gas-phase dissociative electron attachment e⁻ + Mo(O)Et → MoEt⁻ + O
functional: B2GP-PLYP-D3(BJ)//ωB97X-D3(BJ)
remark: not checked against measurements; spin-contaminated
0 K thermochemical threshold energy: 5.84 eV

gas-phase dissociative ionization e⁻ + SiCl(NMe2) → Si(NMe2) + Cl⁺ + 2 e⁻
functional: r2SCAN-D4//ωB97X-D3(BJ)
remark: not checked against measurements
0 K thermochemical threshold energy: 17.49 eV

gas-phase dissociative ionization e⁻ + ZrCl(OMe) → ZrCl + OCH3⁺ (rearranged) + 2 e⁻
functional: CCSD(T)//ωB97X-D3(BJ)
remark: not checked against measurements; a ground state's spin is unsure
0 K thermochemical threshold energy: 12.59 eV

gas-phase dissociative ionization e⁻ + ZrCpH3 → ZrCpH2 + H⁺ + 2 e⁻
functional: CCSD(T)//ωB97X-D3(BJ)
remark: not checked against measurements
0 K thermochemical threshold energy: 16.71 eV

gas-phase ion-pair formation e⁻ + Mo(MeCp)(CO)2(NO) → Mo(MeCp)(CO)2⁺ + NO⁻ + e⁻
functional: B2GP-PLYP-D3(BJ)//ωB97X-D3(BJ)
remark: not checked against measurements; a ground state's spin is unsure
0 K thermochemical threshold energy: 10.88 eV

Br-loss channel forming PtO⁻ in DEA to gaseous PtOBr
functional: ωB97M-V//ωB97X-D3(BJ)
remark: not checked against measurements; a ground state's spin is unsure; spin-contaminated
0 K thermochemical threshold energy: 0.64 eV

the gas-phase dissociative ionization e⁻ + ZrCl4(OMe2) → ZrCl4 + Me2O⁺ + 2 e⁻
functional: PBE0-D3(BJ)//ωB97X-D3(BJ)
remark: not checked against measurements
0 K thermochemical threshold energy: 10.26 eV

fragmentation of a free CCl molecule into atomic carbon and the Cl⁻ anion upon electron capture
functional: ωB97M-V//ωB97X-D3(BJ)
remark: not checked against measurements
0 K thermochemical threshold energy: 0.60 eV

electron ionization of gaseous SnCl(OH)3 with neutral loss of SnCl(OH)2 to leave OH⁺ and 2 free electrons
functional: B2GP-PLYP-D3(BJ)//ωB97X-D3(BJ)
remark: not checked against measurements
0 K thermochemical threshold energy: 16.59 eV

gas-phase dissociative ionization e⁻ + MoCp(CO) → Mo(CO) + Cp⁺ + 2 e⁻
functional: r2SCAN-D4//ωB97X-D3(BJ)
remark: not checked against measurements; a ground state's spin is unsure
0 K thermochemical threshold energy: 12.04 eV

gas-phase dissociative ionization e⁻ + nBuOH → nPr⁺ (rearranged) + CH2OH + 2 e⁻, parent molecule: 1-butanol
functional: B2GP-PLYP-D3(BJ)//ωB97X-D3(BJ)
remark: this method's mean absolute error is over its lab check's limit
0 K thermochemical threshold energy: 10.71 eV

the gas-phase dissociative electron attachment e⁻ + TeHMe → TeH + CH3⁻
functional: r2SCAN-D4//ωB97X-D3(BJ)
remark: not checked against measurements
0 K thermochemical threshold energy: 2.16 eV

gas-phase dissociative ionization e⁻ + HfEtCl2 → HfEtCl⁺ (rearranged) + Cl + 2 e⁻
functional: B2GP-PLYP-D3(BJ)//ωB97X-D3(BJ)
remark: not checked against measurements
0 K thermochemical threshold energy: 11.79 eV

the gas-phase ion-pair formation e⁻ + Si(NMe2)3(OMe) → Si(NMe2)2(OMe)⁺ + NMe2⁻ + e⁻
functional: PBE0-D3(BJ)//ωB97X-D3(BJ)
remark: not checked against measurements
0 K thermochemical threshold energy: 9.04 eV

dissociative electron capture by gaseous SiCl(SH) to give Si(SH) + Cl⁻
functional: r2SCAN-D4//ωB97X-D3(BJ)
remark: not checked against measurements
0 K thermochemical threshold energy: 0.73 eV

fragmentation of gaseous GeCl(OH)3 into GeCl(OH)2 and OH⁻ upon electron capture
functional: CCSD(T)//ωB97X-D3(BJ)
remark: not checked against measurements
0 K thermochemical threshold energy: 2.70 eV

gas-phase ion-pair formation e⁻ + Au(CNMe) → Au⁺ + CNMe⁻ (as loosely held pieces) + e⁻, CNMe: methyl isocyanide
functional: r2SCAN-D4//ωB97X-D3(BJ)
remark: not checked against measurements
0 K thermochemical threshold energy: 11.05 eV

H-loss channel forming GaH⁻ in DEA to gaseous GaH2
functional: CCSD(T)//ωB97X-D3(BJ)
remark: not checked against measurements
0 K thermochemical threshold energy: 1.52 eV

electron-induced loss of a singly charged fluorine cation from gas-phase CFCl2Br leaving neutral CCl2Br and 2 free electrons
functional: r2SCAN-D4//ωB97X-D3(BJ)
0 K thermochemical threshold energy: 21.86 eV

gas-phase electron–CF2BrCF2Br collision process yielding the CF2BrCFBr⁺ fragment ion, a neutral F atom and 2 free electrons, parent molecule: 1,2-dibromotetrafluoroethane
functional: r2SCAN-D4//ωB97X-D3(BJ)
0 K thermochemical threshold energy: 13.18 eV

gas-phase dissociative ionization e⁻ + Hdmamp → CH3C(CH2)(CH3)OH + NMe2⁺ + 2 e⁻, parent molecule: 1-dimethylamino-2-methyl-2-propanol
functional: PBE0-D3(BJ)//ωB97X-D3(BJ)
remark: a ground state's spin is unsure; the ion is taken intact, though it has a lower isomer
0 K thermochemical threshold energy: 11.89 eV

gas-phase dissociative ionization e⁻ + BMe(OMe)2 → BMe(OMe) + OCH3⁺ (rearranged) + 2 e⁻
functional: ωB97M-V//ωB97X-D3(BJ)
remark: not checked against measurements
0 K thermochemical threshold energy: 12.93 eV

gas-phase dissociative ionization e⁻ + PtMe3(OH) → PtMe3 + OH⁺ + 2 e⁻
functional: CCSD(T)//ωB97X-D3(BJ)
remark: not checked against measurements
0 K thermochemical threshold energy: 16.12 eV

gas-phase electron-impact dissociative ionization PH(CF3) + e⁻ → P(CF3)⁺ (rearranged) + H + 2e⁻
functional: PBE0-D3(BJ)//ωB97X-D3(BJ)
remark: not checked against measurements
0 K thermochemical threshold energy: 11.39 eV